Calculated properties

| formula | space group | system | method | cell length a [Å] | c [Å] | average distance from the dopant site to its 7 nearest neighbors [Å] | relative change in volume per atom [%] |
|---|---|---|---|---|---|---|---|
| Li8ZrO6 | R-3 | N substituting for O, 8.33% N | GGA-PBEsol | 5.480 | 15.51 | 2.114 | 1.437 |